Simulation summary

amorphous In-Ga-Zn oxide (In:Ga:Zn = 3:1:2), O atom (bonded to 2 In and 2 Zn; 2.59 Å from the defect) at interstitial H (charge -1; as a hydroxyl; nearest metals Zn at 2.3 Å, Zn at 2.5 Å, In at 2.8 Å, In at 2.8 Å and Zn at 2.9 Å) | DFT (r2SCAN) (remark: such values missed their lab check; a learned potential made the glass; it may ionize in a larger cell; metals trap two of the electrons, and in HSE06 such forms are almost never as stable as charge +1) | oxygen-17 quadrupolar coupling C_Q 3.80 MHz | EFG tensor asymmetry 0.52
low-density non-crystalline InGaZnO<sub>4</sub> (mass density 5.53 g/cm³), O atom (bonded to 2 In and 1 Ga; 2.80 Å from the defect) at an O vacancy holding one H (charge -1; as H on metal; the missing O was bonded to 2 In and 1 Ga; nearest metals In at 1.4 Å, In at 2.1 Å, Ga at 2.7 Å, Ga at 3.2 Å and Zn at 3.2 Å) | HSE06 on r²SCAN geometries (remark: such values missed their lab check; a learned potential made the glass; it may ionize in a larger cell; metals trap two of the electrons, and in HSE06 such forms are almost never as stable as charge +1) | oxygen-17 quadrupolar coupling C_Q 4.48 MHz
clean TiN(100), reaction RuCp2 → C10H9Ru* + H* (by C-H scission, with the H going to the surface's N; RuCp2 = bis(cyclopentadienyl)ruthenium) at a full inhibitor layer of butanal (bound by butanal → C4H7O* + ½ H2; 5.6 per nm²), 1.78 nm² cell, gas at 10 Pa | transition-state theory on r²SCAN+rVV10 (remark: not checked against measurements; a spectator ligand has slipped on or left its metal; an unconfirmed saddle; the inhibitors move aside, over an unknown barrier; the product can fall back, so it assumes a further step that takes 1 s; with estimated vibrations) | log10 of the site-normalized net reaction rate in s⁻¹ at 150 °C, with competing channels neglected -47.0 | log10 of the site-normalized net reaction rate in s⁻¹ at 250 °C, with competing channels neglected -40.4 | log10 of the site-normalized net reaction rate in s⁻¹ at 350 °C, with competing channels neglected -35.8
anatase TiO<sub>2</sub> with 3 Ga_Ti + 1 Ga_i per 16 f.u., lowest arrangement found, stress-free, space group P1, the ideal anatase cell's axes a ≤ b | r²SCAN+rVV10 (remark: not checked against measurements; the cell is polar, so this may be a frozen ferroelectric's response; includes local shifts around the defects) | ionic contribution to the polarization based on formal charges 7.3 μC/cm²
O-deficient site (V_O) with added N close to the a-Al<sub>2</sub>O<sub>3</sub>/a-In<sub>3</sub>GaZn<sub>2</sub>O<sub>8</sub> interface, 0.6 Å into the amorphous In3GaZn2O8 from interface 2 | HISS (remark: one site in one model; includes a wider rearrangement of the stack; the same calculation in HSE06 missed its lab check) | E<sub>t</sub> − E<sub>v</sub> (+3/+1), a-In<sub>3</sub>GaZn<sub>2</sub>O<sub>8</sub> 1.95 eV | E<sub>t</sub> − E<sub>v</sub> (+3/0), a-In<sub>3</sub>GaZn<sub>2</sub>O<sub>8</sub> 1.98 eV
an isolated pair of neutral Ti and Pb atoms, lowest electronic state found, head-on collision, by centre-of-mass energy | scalar-relativistic Hartree-Fock (remark: not checked against measurements) | classical turning point at 300 eV 0.899 angstrom | classical turning point at 1000 eV 0.653 angstrom | classical turning point at 3000 eV 0.4642 angstrom
β-ZrF4(100) with one added ZrF4 unit, reaction Zr* + TMEDA(g) → Zr(TMEDA)* (TMEDA = tetramethylethylenediamine) at the added Zr atom (originally bonded to 6 F), 1.54 nm² cell | RPBE//r²SCAN+rVV10 (remark: not checked against measurements) | energy change on ligand uptake -0.46 eV
the gas-phase reaction GaH3(NH2Me) → GaH3 + MeNH2 | a collision-limit estimate on ωB97M(2)//PBE0-D3(BJ) (remark: not checked against measurements) | upper-limit estimate of log10(k<sub>∞</sub> / s⁻¹) at T = 200 °C 6.1 | upper-limit estimate of log10(k<sub>∞</sub> / s⁻¹) at T = 300 °C 8.0 | upper-limit estimate of log10(k<sub>∞</sub> / s⁻¹) at T = 400 °C 9.3
orthorhombic Ta<sub>3</sub>N<sub>5</sub> (Cmcm), Hf dopant on a Ta site (Hf<sub>Ta</sub>), on the 4c site with 6 N neighbours at a mean 2.08 Å, with the pure elements as reservoirs | rev-vdW-DF2 with HSE06 band edges (remark: not checked against measurements) | formation energy (E<sub>F</sub> = E<sub>g</sub>/2) -0.62 eV | defect charge state q (E<sub>F</sub> at midgap) -1 e
amorphous Ga-Zn oxide (Ga:Zn = 1:2), metal with a share of the trapped electrons at an O vacancy holding one H (charge -1; with two electrons trapped on metals) | LAK ΔSCF on r²SCAN geometries (remark: not checked against measurements; a learned potential made the glass; without the cell's charged background, about 0.2 eV higher per unit of positive charge; some sites may ionize in a larger cell; some sites include a lasting rearrangement of the glass; most sites are probably less stable than at charge +1) | mean Zn 2p core-level binding-energy shift over 6 Zn sites (relative to the Zn mean in the defect-free film) -0.13 eV | Zn 2p BE shift vs. the defect-free film's Zn mean (lowest of 6 Zn sites) -0.69 eV | Zn 2p chemical shift with respect to the average Zn 2p binding energy in the defect-free film, highest of 6 sites where that atom is zinc 0.52 eV
monoclinic HfO2 (P21/c), Mg on Hf's site next to interstitial H, charge 0, spin 1/2, about C1 symmetry, nucleus: O with 1 Mg at 2.13 Å and 3 Hf at 2.14 to 2.22 Å, 2.6 Å from the atom with the most spin | r²SCAN on HSE06 geometries (remark: this charge is never the stable one; in a test radical the isotropic part was over 25% off the all-electron value) | Fermi contact hyperfine coupling a<sub>iso</sub> of ¹⁷O -6.01 MHz | electron–nuclear dipolar coupling constant T for ¹⁷O (A∥ = A<sub>iso</sub> + 2T) -5.92 MHz
180°-twisted HfSe<sub>2</sub> bilayer with AbC AcB stacking, under a vertical pressure of 2 GPa, sites lettered from the bottom, anions in capitals | optB86b-vdW (remark: not checked against measurements) | electrostatic potential jump from the vacuum below to the vacuum above 98.6 mV | ω<sub>shear</sub> (rigid layers) 16.2 cm^-1 | rigid-layer compressional mode frequency 37.6 cm^-1 | change in average atomic-site electrostatic potential from the bottom layer to the top layer 81.1 mV
tetragonal P42/nmc phase of HfO<sub>2</sub> with 1.56% of the O sublattice left vacant without charge compensation, stress-free, Hf32O63 cell | DFT (r2SCAN) (remark: the same calculation in r2SCAN+rVV10 missed its lab check; functionals disagree widely) | direction-averaged clamped-strain static permittivity 111.0 | smallest principal static relative permittivity, strain-clamped 16.9 | intermediate principal value of the clamped static dielectric tensor 153.8 | maximum principal value of the clamped static dielectric tensor (constant strain) 162.2
gaseous RuF(NH2), name: amidofluororuthenium | ωB97X-D3(BJ) | Hirshfeld charge of the ruthenium atom 0.56 e | Hirshfeld charge of the fluorine atom -0.37 e | amido ligand charge (Hirshfeld) -0.20 e | Hirshfeld N<sub>α</sub> − N<sub>β</sub> for the Ru atom 3.49 | Hirshfeld N<sub>α</sub> − N<sub>β</sub> for the F atom 0.18 | spin population of the amido fragment from Hirshfeld analysis 0.32
β-Si<sub>3</sub>N<sub>4</sub>, Ge dopant on a N site (Ge<sub>N</sub>), charge +2, spin 1/2, on the N site with 3 Si at a mean 1.73 Å, about C1 symmetry, nucleus: N with 3 Si at 1.70 to 1.75 Å, 2.83 Å from the atom with the most spin | r²SCAN on HSE06 geometries (remark: this charge is never the stable one) | C<sub>Q</sub>(¹⁴N) -1.71 MHz | site spin magnetisation (Voronoi-cell integration) 0.102 electrons
polar orthorhombic (Pca21) ZrO2 with Te on 12.5% of the cation sites, stress-free, one quasi-random Zr28Te4O64 cell | hybrid DFT (HSE06) (remark: not checked against measurements) | a-axis lattice constant 5.323 angstrom | lattice constant b 5.089 angstrom | c-axis lattice parameter 5.098 angstrom
SiH2(NHtBu)2 adsorbed on Si(100)-(2×1), with one H on each dimer atom, coverage 0.42 per nm², intact | HSE06-D3//r²SCAN+rVV10 (remark: not checked against measurements) | adsorbate binding energy E<sub>b</sub> (more negative = stronger binding) -0.66 eV
Al<sub>0.67</sub>Sc<sub>0.33</sub>N (wurtzite), Ga content 16.7% of cation sites, (0001) film at -1% biaxial strain, one quasi-random Al24Sc16Ga8N48 cell | r²SCAN+rVV10 | V/N<sub>cation</sub> 23.18 Å^3 | ratio of lattice constants c/a 1.578 | mean wurtzite u value 0.3871 | mean of the two in-plane normal stresses (positive in tension) -3.1 GPa
WSe<sub>2</sub> (2H polytype, P63/mmc) containing 5.0×10²⁰ P atoms per cm³ on 1.56% of its Se lattice sites, bulk layered crystal, periodic array of neutral dopants, at the undoped r2SCAN+rVV10 lattice, no spin-orbit coupling | r²SCAN on r²SCAN+rVV10 geometries (remark: not checked against measurements) | shift of the valence band maximum on doping, referenced to the host atomic cores 0.083 eV | unfolded spectral weight of the valence band maximum 93 % | percentage contribution of phosphorus to the valence band maximum (VBM) 3.6 % | conduction-band shift ΔE<sub>c</sub> relative to the undoped crystal, aligned at the host cores 0.024 eV | conduction-band-edge spectral weight after doping 99 % | percentage contribution of phosphorus to the conduction band minimum (CBM) 0.2 %
one Zn atom on free-standing graphene with a trivacancy | RPBE on r²SCAN+rVV10 geometries (remark: the same calculation in r2SCAN+rVV10 missed its lab check) | binding strength at the deepest site, measured from the isolated atom (positive if bound) 1.19 eV | energy at the global minimum site vs. adatom on the pristine sheet -1.29 eV
amorphous phase of In-Ga-Zn-O with 2:2:1 cation stoichiometry, O atom (bonded to 1 In, 2 Ga and 1 Zn at 1.93 to 2.18 Å), defect-free, quenched sample 3 | HSE06 on r²SCAN geometries (remark: such values missed their lab check; a learned potential made the glass) | oxygen-17 quadrupolar coupling C_Q 3.31 MHz
OH-terminated amorphous Ta<sub>2</sub>O<sub>5</sub> (4.7 OH nm⁻²), reaction OH* + EtOH → OEt* + H2O (EtOH = ethanol), 1.27 nm² cell, gas at 10 Pa | transition-state theory on HSE06-D3(BJ)//r²SCAN+rVV10 (remark: r2SCAN+rVV10 missed its lab check on sticking probabilities; one patch of a glass that a learned potential made; the slab has a lower form) | log10 of the site-normalized net reaction rate in s⁻¹ at 150 °C, with competing channels neglected 4.3 | log10 of the site-normalized net reaction rate in s⁻¹ at 250 °C, with competing channels neglected 3.7 | log10 of the site-normalized net reaction rate in s⁻¹ at 350 °C, with competing channels neglected 3.1 | log10 of the site-normalized net reaction rate in s⁻¹ at 450 °C, with competing channels neglected 2.7
Ge–H bond scission by OH⁻(aq) in the SiGe model cluster GeH<sub>2</sub>(SiH<sub>3</sub>)–H, 3 further explicit waters, etchant at 1 mol/L, direct path with no adduct | PBE0-D3(BJ)/SMD//B3LYP-D4 (remark: this method missed its lab check; the change with temperature is unreliable; ωB97M-V's barriers for Ge and SiGe are far above those from measured etch rates) | base-10 logarithm of the per-bond Eyring rate in s⁻¹ at 80 °C and an etchant concentration of 1 mol L⁻¹ -6.5
Si0.5Ge0.5(100)-(2×1), with one Cl on each dimer atom, etch step (*Ge)(*GeCl)(*Si)SiCl + HCl(g) → (*Ge)(*GeCl)SiCl2 + *SiH (HCl breaking the Si-Si back bond), 1.22 nm² cell | rev-vdW-DF2//r²SCAN+rVV10 (remark: not checked against measurements; one random arrangement of the alloy) | adsorption energy of the reactant in the initial state, negative when bound -0.14 eV | energy of the product relative to the separated reactants -0.06 eV
AlN (wurtzite), Cr content 33.3% of cation sites, stress-free, one quasi-random Al32Cr16N48 cell, lowest unconstrained path found for polarization reversal in 48 formula units | r²SCAN+rVV10 (remark: a structure has almost no gap, so the k-mesh may be too coarse; the saddle is unconfirmed; an electronic state is unsure) | computed band gap E<sub>g</sub> (at the transition state) 0.00 eV
second transition state in the aqueous cleavage of the Si-O bond of Si(CH3)(OH)2-OSiH3 (a cluster model of a low-k organosilicate) by water, 3 further explicit waters, in pure water, associative path; at this point: Si-O breaks and H transfer | B3LYP-D4/C-PCM | Si–O(leaving group) distance 1.940 angstrom | absolute value of the imaginary frequency 495 cm^-1
isolated neutral Ba–La diatomic system, lowest electronic state found, classical scattering by the repulsive part of the potential, Ba striking La at rest, by laboratory energy | scalar-relativistic r²SCAN (remark: not checked against measurements) | nuclear stopping power per unit atomic number density at 199 eV 665 eV Å² | nuclear stopping power per unit atomic number density at 597 eV 1210 eV Å² | nuclear stopping power per unit atomic number density at 1989 eV 2160 eV Å² | nuclear stopping power per unit atomic number density at 5966 eV 3430 eV Å²
the gas-phase reaction [In(NMe2)3]2 → 2 In(NMe2)3 | ωB97M(2)//PBE0-D3(BJ) (remark: not checked against measurements) | 298 K dissociation enthalpy 204.3 kJ mol⁻¹
Ta-decorated (11-24)[1-100] symmetric tilt grain boundary in hcp Ru, substituting for Ru, 1.55 solute atoms per nm² | LAK + Landauer transport (remark: the same calculation in r2SCAN missed its lab check on pure metals' clean boundaries; may not be converged) | RA_doped − RA_clean 0 fΩ m² | resistance-area product 0.749 fΩ m² | mean electron reflection probability 57.0 % | ballistic Landauer conductance per unit area 0.7609 ×10¹⁵ S/m²
surface decomposition of SiCl<sub>3</sub>OCH<sub>3</sub>* to SiCl<sub>2</sub>OCH<sub>3</sub>* + Cl* on the Si termination of NbSi<sub>2</sub>(10-12) | harmonic transition-state theory on RPBE//rev-vdW-DF2 (remark: DFT didn't follow the whole path; the reactant is unbound in this method, so this means little) | log10(k<sub>1</sub>/s⁻¹), forward step, T = 200 °C 1.8 | log10(k<sub>1</sub>/s⁻¹), forward step, T = 300 °C 3.4 | log10(k<sub>1</sub>/s⁻¹), forward step, T = 400 °C 4.6
otherwise clean GaN(11-20), reaction OH* → O* + H* (decomposition of an adsorbed fragment; the group's H moves to a surface N atom that is three or more bonds from its site, and its O atom bonds to a surface Ga atom that is two bonds from its site) at two bonded surface atoms (Ga-OH and N-H), 1.14 nm² cell | transition-state theory on HSE06-D3(BJ)//r²SCAN+rVV10 (remark: r2SCAN+rVV10 missed its lab check on barriers) | log10 of the rate constant of crossing the barrier in s⁻¹ (from the start of the path, 700 °C) 5.3 | log10 of the rate constant of crossing the barrier in s⁻¹ (from the start of the path, 900 °C) 6.5 | log10 of the rate constant of crossing the barrier in s⁻¹ (from the start of the path, 1100 °C) 7.4
hexagonal TiB<sub>2</sub> (P6/mmm), interstitial Ru diffusion | RPBE on r²SCAN geometries (remark: not checked against measurements) | migration barrier within the (001) plane 0.32 eV | 3D migration barrier 1.81 eV